DFT results

Ag2ZnAlTe4 (space group C2) by DFT (LDA) => DOS within ~0.4 eV of EF 0.521 states/eV per atom
211 MAX phase vanadium aluminum carbide, silver-on-aluminum substitution (Ag(Al)), 1 of 8 replaced by DFT (PBEsol) => DOS within ~0.4 eV of EF 0.572 states/eV per atom
YHBrI (space group P-6m2), neutral vacancy on the yttrium sublattice (VY) (site 1 of 2), 32-atom supercell by vdW-DF2 (remark: doubtful: the moment doesn't fit the electron count, so bands are partly filled on this k-mesh) => calculated largest spacing between adjacent energy levels near the Fermi level 2.927 eV, calculated HOMO-LUMO gap 0.000 eV
ordered AlAs0.25P0.75 (space group Pm-3m) by DFT (r2SCAN) => formation enthalpy -0.33 eV per atom